Crystal & System & Functional & Remark & 298 K enthalpy referenced to the isolated reactants [kJ mol⁻¹] \\
\hline
complex formed between MoOF₄ and HOSiH₂OSiH₂OH in the gas phase before they react to yield MoO(OSiH₂OSiH₂OH)F₃ and HF & singlet; path: proton relay through the neighboring OH; second reactant: a molecular model of a pair of neighbouring silanols; surface modeled: silica & PW6B95-D3(BJ)//ωB97X-D3(BJ) & not checked against measurements & -76.8 \\
the product complex of the gas-phase reaction Hf(MeCp)2(CH3)2 + HOSiH2OSiH2OH → Hf(OSiH2OSiH2OH)(MeCp)(CH3)2 + MeCpH & singlet; second reactant: a molecular model of a pair of neighbouring silanols; surface modeled: silica; MeCpH: 1-methylcyclopentadiene & ωB97M-V//ωB97X-D3(BJ) & not checked against measurements & -58.6 \\
GaHF₂···Al(CH₃)₂F product complex formed by gas-phase ligand exchange between GaF₃ and AlH(CH₃)₂ & singlet state & ωB97M-V//ωB97X-D3(BJ) & not checked against measurements & -323.4 \\
reactant complex of the gas-phase reaction Hf(CH3O)3Cp + HOSiH2OSiH2OH → Hf(OSiH2OSiH2OH)(CH3O)3 + CpH & singlet; path: direct proton transfer from the second OH; second reactant: a molecular model of a pair of neighbouring silanols; surface modeled: silica & PBE0-D3(BJ)//ωB97X-D3(BJ) & not checked against measurements & -63.6 \\
complex formed between Si(CH₃)₃(OCH₃) and SiH₃OH in the gas phase before they react to yield Si(CH₃)₃(OSiH₃) and CH₃OH & singlet; second reactant: a molecular model of a lone silanol, in its smallest model; surface modeled: silica & ωB97M-V//ωB97X-D3(BJ) & not checked against measurements & -29.2 \\
MoClF₄···SiH₂ClF product complex formed by gas-phase ligand exchange between MoF₅ and SiH₂Cl₂ & in the doublet electronic state & r2SCAN-D4//ωB97X-D3(BJ) & not checked against measurements & -74.9 \\
an intermediate of the gas-phase ligand exchange Rh(cod)Cp + Al(CH3)3 → Rh(CH3)(cod) + Al(CH3)2Cp & singlet, with both the old and the new bonds; cod: 1,5-cyclooctadiene & r2SCAN-D4//ωB97X-D3(BJ) & not checked against measurements & 7.8 \\
the product complex of the gas-phase protolysis Ru(EtCp)2 + N2H4 → Ru(NH2NH)(EtCp) + EtCpH & singlet; EtCpH: 1-ethylcyclopentadiene & PW6B95-D3(BJ)//ωB97X-D3(BJ) & not checked against measurements & 132.5 \\
intermediate of the gas-phase ligand exchange Ni(tmeda)Cl2 + AlH3 → NiH(tmeda)Cl + AlH2Cl & triplet, with both the old and the new bonds; tmeda: tetramethylethylenediamine & PW6B95-D3(BJ)//ωB97X-D3(BJ) & not checked against measurements & -143.0 \\
reactant-complex minimum on the gas-phase potential energy surface for the oxidative addition CuCl + CH₃OH → CuH(CH₃O)Cl & singlet state & PW6B95-D3(BJ)//ωB97X-D3(BJ) & not checked against measurements & -111.1 \\
product complex of the gas-phase silylation Rh(EtCp)(CO)2 + SiH4 → Rh(SiH3)(CO)2 + EtCpH & singlet; EtCpH: 1-ethylcyclopentadiene & r2SCAN-D4//ωB97X-D3(BJ) & not checked against measurements & 16.2 \\
intermediate (INT) between the reactants MoOCl₃ + BH₃ and the addition product MoH(BH₂O)Cl₃ in the gas phase & doublet, with both the old and the new bonds & PBE0-D3(BJ)//ωB97X-D3(BJ) & not checked against measurements & -88.7 \\
intermediate in the gas-phase ligand-exchange reaction Al(CH₃)₂Cl + Al(C₂H₅)₃ → Al(C₂H₅)(CH₃)Cl + Al(C₂H₅)₂(CH₃) & spin multiplicity 1, containing both the breaking and the forming bonds & r2SCAN-D4//ωB97X-D3(BJ) & not checked against measurements & -97.9 \\
product complex of the gas-phase ligand exchange Pt(acac)2 + Zn(C2H5)2 → Pt(C2H5)(acac) + Zn(C2H5)(acac) & singlet; acac: acetylacetonate & r2SCAN-D4//ωB97X-D3(BJ) & not checked against measurements & -123.8 \\
precursor complex in the gas-phase ligand metathesis of WOF₄ with SiH₂Cl₂ giving WOClF₃ and SiH₂ClF & singlet state & ωB97M-V//ωB97X-D3(BJ) & not checked against measurements & -29.2 \\
GaH(C₂H₅)₂···AlH₂(C₂H₅) product complex formed by gas-phase ligand exchange between Ga(C₂H₅)₃ and AlH₃ & singlet state & PW6B95-D3(BJ)//ωB97X-D3(BJ) & not checked against measurements & -140.2 \\
complexed product pair [Al(CH₃)₂(OH)···Si(CH₃)(OSiH₃)₃] from the reaction of Al(CH₃)₃ with Si(OH)(OSiH₃)₃ in the gas phase & singlet; second reactant: a molecular model of a lone silanol; surface modeled: silica & PW6B95-D3(BJ)//ωB97X-D3(BJ) & not checked against measurements & -130.6 \\
intermediate of the gas-phase ligand exchange Ti(N(CH3)2)4 + AlH3 → TiH(N(CH3)2)3 + AlH2(N(CH3)2) & spin multiplicity 1, containing both the breaking and the forming bonds & PW6B95-D3(BJ)//ωB97X-D3(BJ) & not checked against measurements & -144.5 \\
intermediate in the gas-phase ligand-exchange reaction BCl₃ + AlH₃ → BHCl₂ + AlH₂Cl & spin multiplicity 1, containing both the breaking and the forming bonds & PW6B95-D3(BJ)//ωB97X-D3(BJ) & not checked against measurements & -103.1 \\
complex of MoO₂Cl with SiCl₄ produced in the gas-phase abstraction reaction between MoO₂Cl₂ and SiCl₃ & in the doublet electronic state & r2SCAN-D4//ωB97X-D3(BJ) & not checked against measurements & -36.2 \\
pre-reaction complex of the gas-phase reaction Si(CH₃)₃(OCH₃) + Si(OH)(CH₃)(OSiH₃)₂ → Si(CH₃)(OSiH₃)₂(OSi(CH₃)₃) + CH₃OH & singlet; second reactant: a molecular model of a silanol beside a methyl; surface modeled: a low-k organosilicate & r2SCAN-D4//ωB97X-D3(BJ) & not checked against measurements & -39.4 \\
an intermediate of the gas-phase ligand exchange Ir(MeCp)(chd) + AlH3 → IrH(chd) + AlH2(MeCp) & singlet, with both the old and the new bonds; chd: 1,3-cyclohexadiene & r2SCAN-D4//ωB97X-D3(BJ) & not checked against measurements & -107.2 \\
product complex of the gas-phase silylation Mo(CH2CHCH2)Cp(CO)2 + SiH4 → Mo(CH2CHCH2)(SiH3)(CO)2 + CpH & singlet state & ωB97M-V//ωB97X-D3(BJ) & not checked against measurements & 97.1 \\
reactant complex for gas-phase abstraction from MoF₅ by CH₃ to give MoF₄ and CH₃F & total spin 1 & ωB97M-V//ωB97X-D3(BJ) & not checked against measurements & -29.0 \\